According to r2SCAN molecular dynamics, a recoiling N atom in Si3N4 (β-Si3N4 structure, on a threefold axis, bonded to 3 Si, 182-atom cell at 0 K, kicked about 3° off [11-20], 22° from pointing at a bonded neighbour, on a line that passes 0.2 Å from the N atom 4.8 Å ahead) has a peak displacement of the struck atom (11.9 eV recoil) of 0.69 Å, a peak displacement of the struck atom (17.2 eV recoil) of 0.92 Å, a peak displacement of the struck atom (20.6 eV recoil) of 1.13 Å, a peak displacement of the struck atom (24.8 eV recoil) of 2.56 Å, a peak displacement of the struck atom (29.7 eV recoil) of 2.86 Å and a peak displacement of the struck atom (32.6 eV recoil) of 2.70 Å.

At the r2SCAN molecular dynamics level, a recoiling O atom in Al2O3 (corundum structure, bonded to 4 Al, 190-atom cell at 0 K, kicked along [0.96 -1 0.04 0.74], 29° from pointing at a bonded neighbour, on a line that passes 0.8 Å from the O atom 2.6 Å ahead) shows a peak displacement of the struck atom (11.9 eV recoil) of 1.01 Å, a peak displacement of the struck atom (17.2 eV recoil) of 1.27 Å, a peak displacement of the struck atom (20.6 eV recoil) of 1.44 Å, a peak displacement of the struck atom (24.8 eV recoil) of 1.69 Å, a peak displacement of the struck atom (29.7 eV recoil) of 2.05 Å and a peak displacement of the struck atom (35.7 eV recoil) of 2.47 Å.

At the r2SCAN molecular dynamics level, the Si PKA in SiGe (F-43m) (primary knock-on atom with 4 bonds to germanium, 0 K simulation cell of 144 atoms, launched roughly 3° off [100] and 53° from head-on toward a bonded neighbor, launch line passing 1.8 Å from the germanium atom 4.2 Å ahead) shows a peak displacement of the struck atom (20.6 eV recoil) of 6.80 Å.

According to r2SCAN molecular dynamics, the C PKA in SiC (F-43m) (T = 0 K, N = 184 atoms, CN = 4 (Si), PKA direction [0.75 0.4 1], 54° off the PKA→Si bond vector, impact parameter b = 1.0 Å to C 2.9 Å ahead) has a peak displacement of the struck atom (29.7 eV recoil) of 5.98 Å.

According to r2SCAN molecular dynamics, a recoiling Si atom in Si (Fd-3m) (bonded to 4 Si, 144-atom cell at 0 K, kicked along [0.72 1 0.27], 24° from pointing at a bonded neighbour, on a line that passes 1.0 Å from the Si atom 2.1 Å ahead) has a peak displacement of the struck atom (18.8 eV recoil) of 2.80 Å and a peak displacement of the struck atom (20.6 eV recoil) of 2.85 Å.

At the r2SCAN molecular dynamics level, the O PKA in HfO2 (monoclinic baddeleyite structure, axes a < b < c, β = 99°, bonded to 4 Hf, 192-atom cell at 0 K, kicked along [-1 0.34 0.28], 20° from pointing at a bonded neighbour, on a line that passes 0.7 Å from the Hf atom 2.0 Å ahead) shows a peak displacement of the struck atom (11.9 eV recoil) of 0.85 Å, a peak displacement of the struck atom (20.6 eV recoil) of 1.09 Å and a peak displacement of the struck atom (24.8 eV recoil) of 1.40 Å.

At the r2SCAN molecular dynamics level, the Ge PKA in Ge (Fd-3m) (PKA coordinated by 4 Ge, 144-atom supercell, 0 K, recoil direction [-1 -0.52 -0.09], 43° from the direction to a bonded neighbor, impact parameter 1.2 Å with the Ge atom 3.8 Å ahead) shows a peak displacement of the struck atom (17.2 eV recoil) of 4.71 Å.

At the r2SCAN molecular dynamics level, the Al PKA in AlN (P63mc) (wurtzite phase, primary knock-on atom with 4 N nearest neighbors, 192-atom simulation cell, T = 0 K, initial velocity along [-0.51 0.89 -0.38 -1], 42° from the vector to a nearest neighbor, aimed 0.5 Å wide of the N atom 4.3 Å ahead) shows a peak displacement of the struck atom (11.9 eV recoil) of 1.50 Å, a peak displacement of the struck atom (14.3 eV recoil) of 1.68 Å, a peak displacement of the struck atom (17.2 eV recoil) of 1.98 Å, a peak displacement of the struck atom (20.6 eV recoil) of 2.44 Å, a peak displacement of the struck atom (24.8 eV recoil) of 2.80 Å and a peak displacement of the struck atom (29.7 eV recoil) of 3.06 Å.

At the r2SCAN molecular dynamics level, the O PKA in Si2N2O (sinoite-type, a > b > c, coordinated by 2 Si, 200-atom cell, T = 0 K, initial velocity along [0.31 -1 -0.4], 80° from a bond vector toward a neighbor, aimed to miss the N atom 4.1 Å ahead by 0.8 Å) shows a peak displacement of the struck atom (11.9 eV recoil) of 2.09 Å, a peak displacement of the struck atom (13.1 eV recoil) of 3.74 Å and a peak displacement of the struck atom (14.3 eV recoil) of 3.59 Å.

According to r2SCAN molecular dynamics, a recoiling Mg atom in MgO (Fm-3m) (bonded to 6 O, 184-atom cell at 0 K, kicked along [-0.03 0.87 1], 41° from pointing at a bonded neighbour, on a line that passes 0.2 Å from the Mg atom 3.0 Å ahead) has a peak displacement of the struck atom (11.9 eV recoil) of 1.35 Å, a peak displacement of the struck atom (17.2 eV recoil) of 1.64 Å, a peak displacement of the struck atom (20.6 eV recoil) of 1.79 Å, a peak displacement of the struck atom (24.8 eV recoil) of 1.92 Å, a peak displacement of the struck atom (29.7 eV recoil) of 2.03 Å and a peak displacement of the struck atom (35.7 eV recoil) of 2.90 Å.

According to r2SCAN molecular dynamics, a recoiling C atom in C (Fd-3m) (bonded to 4 C, 184-atom cell at 0 K, kicked about 3° off [110], 37° from pointing at a bonded neighbour, on a line that passes 0.1 Å from the C atom 2.5 Å ahead) has a peak displacement of the struck atom (11.9 eV recoil) of 0.84 Å, a peak displacement of the struck atom (17.2 eV recoil) of 1.13 Å, a peak displacement of the struck atom (20.6 eV recoil) of 1.32 Å, a peak displacement of the struck atom (24.8 eV recoil) of 1.52 Å, a peak displacement of the struck atom (29.7 eV recoil) of 1.74 Å and a peak displacement of the struck atom (35.7 eV recoil) of 2.58 Å.